First-principles data

formula & space group & case & theory & energy relative to the unstrained cell [meV/atom] & shear stress [GPa] \\
\hline
C2H6Cl5TaTe & Cmc21, #36 & +1.8% shear strain between [010] and [001] & rVV10 & 0.116 & 0.119 \\